Zn5S4Te (space group R3m), at 3 GPa / M06 / calculated band gap 1.77 eV
iron silver oxide (Fe$_{3}$Ag$_{3}$O$_{4}$) (space group R-3m) / LDA (remark: not the ground state) / calculated band gap 0.00 eV
ZrRu2Si (space group Fm-3m), at 6 GPa / LDA / calculated band gap 0.24 eV
BaLa$_{3}$Al$_{8}$ intermetallic (space group P3m1) / PBEsol / calculated band gap 0.00 eV
MoTa$_{2}$Se$_{4}$Te$_{2}$ (space group P3m1), -1.2% uniaxial strain along [11-20] / HISS / calculated band gap 0.00 eV
Sc$_{2}$GaBP$_{4}$ (space group Pm) / HSE06 / calculated band gap 0.00 eV
Th2N2Se (space group P-3m1) / HSE06 / calculated band gap 2.34 eV
BaLuIn$_{2}$ intermetallic (space group P4/mmm) / HSE06 / calculated band gap 0.00 eV